DFT results

With r²SCAN, we obtain for Pd₂PtZn₂O₈ (space group C2/m) (remark: doubtful: two programs disagree under PBEsol) an optical extinction coefficient at a wavelength of 193 nm of 1.606. With HSE, we obtain for CsRb3P2Cl10 (space group Pmm2) a calculated direct band gap of 4.122 eV. Calculations on La₆AgAuO₁₂ (space group C2/m) (-4.5% biaxial strain parallel to (001)) with HSE yield an a of 7.560 Å, a lattice parameter b of 10.95 Å, a c-axis length of 7.556 Å, a mass density of 7.414 g/cm3, a nearest-neighbor distance averaged over all atoms of 2.150 Å and a shortest bond length from Ag to its first coordination sphere of 1.964 Å. With optPBE-vdW, we obtain for Ag₂HgGeSOTe₂ (space group P1) (+0.5% biaxial strain parallel to (001)) an atomic volume of 25.2 Å^3/atom. Calculations on ScAgHfSe₄ (space group Imma) with mBJ yield a calculated bandgap of 1.03 eV. With PBEsol+DMFT, we obtain for MnAg2 (space group C2/m) (+1.5% biaxial strain in the (010) plane) a calculated bandgap of 0.00 eV. With LDA, we obtain for a two-dimensional crystal of diantimony trisulfide (+0.8% uniaxial strain along the shortest lattice vector) a VBM depth below vacuum of 5.62 eV. Calculations on ordered AgScTe₁.₅Se₀.₅ (space group Pc) with LDA (remark: doubtful: it includes the strain energy of another functional's geometry) yield a formation energy per atom of -0.62 eV/atom.